First-principles data

[DFT-PBEsol] orthorhombic AuGeK3Si3 (Pmn21, No. 31): formation enthalpy = -0.18 eV atom⁻¹
[DFT (LDA)] hexagonal Na3Sb (P63/mmc): formation enthalpy = -0.46 eV atom⁻¹ [experimental value: formation enthalpy = -0.588 eV/atom (hexagonal, 298 K)]
[DFT (LDA)] orthorhombic Al12AsP10Sb (Amm2, No. 38) (remark: doubtful: it includes the strain energy of another functional's geometry): formation enthalpy = -0.53 eV atom⁻¹
[PET-OMat-S+D3(BJ) (machine-learned potential)] tetragonal AlInK2Te4 (I-42m, No. 121): formation enthalpy = -0.74 eV atom⁻¹
[RPBE] MgGeN2 (P3m1) (remark: doubtful: it includes the strain energy of another functional's geometry): formation enthalpy = -0.29 eV atom⁻¹
[PET-OMat-S (machine-learned potential)] tetragonal Ge3Si2Sn (I-4m2, No. 119): formation enthalpy = 0.07 eV atom⁻¹
[PET-OMat-S (machine-learned potential)] monoclinic FePSbSc3Y3 (Pm, No. 6): formation enthalpy = -0.64 eV atom⁻¹
[DFT-PBEsol] zinc blende BiGa: formation enthalpy = 0.05 eV atom⁻¹